First-principles data

wurtzite GaN [P63mc], Ni on Ga's site, charge 0, spin 3/2, about C3v symmetry, nucleus: Ga with 4 N at 1.95 Å, 5.51 Å from the atom with the most spin, mean of 3 alike by r²SCAN on HSE06 geometries -> nuclear quadrupole coupling constant (NQCC) of gallium-69 2.06 MHz, spin density integrated over the atom's Voronoi cell 0.000 electrons